DFT results

According to PBE+SOC, an isolated sheet of gallium selenide (+3% in-plane uniaxial strain perpendicular to the shortest lattice vector, other dimensions fixed) has a calculated direct band gap of 1.573 eV. At the DFT (LDA) level, InAlSe3 (space group R32) shows a formation energy per atom of -0.64 eV per atom. At the DFT-PBEsol level, HfZrSnSiO8 (space group Pmmm) (+2.25% shear strain between [010] and [100]) shows a total energy per atom referenced to zero strain of 2.470 meV/atom and a shear stress τ of 3.078 GPa. At the DFT (LDA) level, In1 N3 Sc2 (space group P-3m1, no. 164) (-2% strain applied along the [0001] axis) shows a mean atomic volume of 11.1 Å^3/atom. At the DFT-PBE level, ordered Cd0.5Hg0.5Te (space group P3m1, no. 156) shows a mean atomic volume of 36.6 Å^3/atom. At the GFN1-xTB (tight binding) level, Ga2AlAs3 (space group Cm) (Cm order with 44% unlike pairs) shows an energy relative to the Cm ordering with 50% unlike pairs of 2.005 meV/atom. At the DFT (LDA) level, Ge2 N4 Sn1 (space group R3m, no. 160) (remark: doubtful: it includes the strain energy of another functional's geometry) shows a formation energy per atom of -0.22 eV per atom. At the WC level, zinc-blende aluminum arsenide (space group F-43m, no. 216) (+1% isotropic strain within the (001) plane) (remark: doubtful: the result may have an error that comes from the set-up or the analysis) shows an average electron effective mass of 0.33 mₑ. In experiments on unstrained AlAs (F-43m), the electron mass is 0.71 m_e (density-of-states, X minimum). According to LDA (VWN), Co1 Fe1 Mn1 Pd1 (space group P4mm, no. 99) has a total magnetic moment per atom of 1.63 Bohr magnetons per atom. According to DFT-PBEsol, Li1 Na1 O1 (space group P4/nmm, no. 129) has a mean atomic volume of 10.1 Å^3/atom. According to DFT (LDA), Au1 Bi1 Cu1 Sn1 (space group P3m1, no. 156) has a density of electronic states g(E) within roughly 0.2 eV on either side of the Fermi level of 0.452 states/eV per atom. At the DFT-PBE level, C3 Ge2 Si3 Sn2 (space group P3m1, no. 156) shows a unit cell dimension a of 3.625 Å, a c lattice constant of 15.08 Å, a mass per unit volume of 4.867 g cm⁻³ and an average distance from each atom to its closest neighbor of 2.098 Å. According to r²SCAN+rVV10, Ag1 Co5 Ni4 (space group P3m1, no. 156) has a calculated band-gap energy of 0.00 eV. According to DFT-PBE, Co1 Mn1 Ni3 Pt3 (space group P-4m2, no. 115) has a mean atomic volume of 13.2 Å^3/atom. According to DFT-PBEsol, Ba1 Co2 La1 O6 (space group P4/mmm, no. 123) (+2% isotropic strain within the (001) plane) has a mean atomic volume of 11.5 Å^3/atom. According to GFN1-xTB (tight binding), ordered AlP0.625As0.375 (space group Pm, no. 6) has a lowest zone-center optical phonon frequency (negative if imaginary) of 63.42 cm^-1. According to PET-OMat-S+D3(BJ) (machine-learned potential), Ca3Ag3As2P (space group P-62c) has a formation energy per atom of -0.81 eV per atom. According to DFT-PBEsol, TaSi2CGe2 (space group P3m1) (-4.5% biaxial strain in the (0001) plane) has a density of electronic states g(E) within roughly 0.4 eV on either side of the Fermi level of 0.408 states/eV per atom. At the DFT-PBEsol level, an isolated sheet of ordered Hf0.5Zr0.25Ti0.25S2 shows a harmonic mean of the directional hole effective masses of 0.222 mₑ. At the DFT-PBE level, vacancy-ordered double perovskite Cs2PbCl6 (space group Fm-3m) (+2.25% uniaxial strain along [111]) (remark: doubtful) shows a harmonic mean of the directional hole effective masses of 2.167 mₑ. At the DFT (LDA) level, Co3 Ga1 N1 (space group Pm-3m, no. 221) shows a mean atomic volume of 9.9 Å^3/atom. According to DFT (r2SCAN), an isolated sheet of S1 Se1 Sn1 has a harmonic mean of the directional hole effective masses of 0.399 mₑ. According to PBE+D3(BJ), As1 Br1 Pb1 Sr1 (space group Pmm2, no. 25) has a mass per unit volume of 4.421 g cm⁻³, an average distance from each atom to its closest neighbor of 2.871 Å, a unit cell dimension a of 4.287 Å, a cell length b of 5.113 Å, a c lattice constant of 7.705 Å and a mean bond length between the Br site and its 2 nearest neighbours of 2.956 Å. At the DFT (LDA) level, ordered W0.5Mo0.5Te0.5Se1.5 (space group P1, no. 1) (+2% strain applied along the [001] axis) shows a calculated band-gap energy of 0.73 eV. At the MACE-MPA-0 (machine-learned potential) level, Ag4CuNiIn2 (space group Pmm2) shows a compression modulus of 89 GPa. At the DFT-PBE level, SrCaCr2Bi4 (space group P4mm) (remark: not the ground state) shows a DOS spin polarization near EF of 56.66 % and a max. atomic spin moment ms of 3.426 Bohr magnetons. At the DFT-PBEsol level, Hg6 S1 Se5 (space group R3, no. 146) shows a calculated band-gap energy of 0.00 eV. According to DFT (r2SCAN), aluminum (space group Fm-3m, no. 225) (+2% strain applied along the [111] axis) has a calculated band-gap energy of 0.00 eV. When unstrained Al (Fm-3m) is measured, the band gap is 0 eV (a metal, no gap). At the DFT-PBE level, InScNP (space group P3m1) (+2.25% biaxial strain in the (0001) plane) shows a mean atomic volume of 20.4 Å^3/atom. According to DFT-PBE, a sheet of Ga2SeS (remark: doubtful) has an E_vac − E_CBM of 3.99 eV. According to hybrid DFT (HSE06), ordered MgSn0.5Si0.5N2 (space group I-42m, no. 121) has a calculated band-gap energy of 2.67 eV. According to PBE+U, Sr2PVO6 (space group I4/mmm) has a formation energy per atom of -2.85 eV per atom.